Simulation summary

| crystal | system | functional | remark | result |
|---|---|---|---|---|
| (001) silicon with HfO$_{2}$ over a nitrogen-containing SiO$_{2}$ interlayer | Si atom (bonded to 3 Si at 2.38 to 2.40 Å; 0.0 Å from the defect's centre; 0.2 Å into the Si from the Si/SiO2 interface at the channel's lower face) at a Si dangling bond (backed by three Si) (charge -1; 0.2 Å into the Si from the Si/SiO2 interface at the channel's lower face) in a stack | PBEsol ΔSCF on HSE06 geometries | atoms' shifts narrowly missed their lab check; one small model of the interface; the frozen core made Si's shifts 12% too large in test molecules | Si 2p core-level shift relative to the mean binding energy inside defect-free Si -1.08 eV; initial-state contribution to the Si 2p core-level shift relative to the mean line position inside the defect-free Si -1.03 eV; screening contribution to the Si 2p binding-energy shift with respect to the average inside the silicon without the defect -0.05 eV |
| (110)Si/SiO$_{2}$ structure | Si atom (bonded to 3 O at 1.63 to 1.64 Å and 1 Si at 2.38 Å; 1.4 Å from the defect's centre; 5.4 Å into the amorphous SiO2 from the interface) at an O vacancy (charge 0; 4.7 Å into the amorphous SiO2 from the interface) in a stack | r2SCAN ΔSCF on HSE06 geometries | atoms' shifts narrowly missed their lab check; one small model of the interface; the frozen core made Si's shifts 12% too large in test molecules | Si 2p binding energy shift with respect to the same atom without the defect -0.77 eV |
| Si | substitutional Pt impurity next to a substitutional C impurity, charge 0, atom: Si with 3 Si at 2.36 to 2.39 Å and 1 Pt at 2.38 Å, 2.4 Å from the defect | PBEsol ΔSCF on r2SCAN geometries | such values missed their lab check; one k-point can split like atoms by about 0.3 eV; the frozen core may make Si's shifts 10 to 20% too large; less sure, as charge may have moved towards the hole | ΔE$_{B}$(Si 2p) relative to the perfect crystal 0.26 eV |
| 4H-SiC | Si-site B, 4H polytype, charge -1, on the Si site with 4 C at 1.89 to 1.90 Å, atom: Si with 4 C at 1.88 to 1.91 Å, 3.0 Å from the defect | HSE06 ΔSCF on r2SCAN geometries | such values missed their lab check; the frozen core may make Si's shifts 10 to 20% too large | silicon 2p core-electron binding energy minus its value at the same site in the defect-free lattice -0.50 eV; Si 2p binding energy minus its site-averaged value in the defect-free lattice -0.48 eV |